formula	space group	theory	computed band gap E$_g$ [eV]
C$_2$F$_4$	No. 14	DD-RSH-CAM	10.0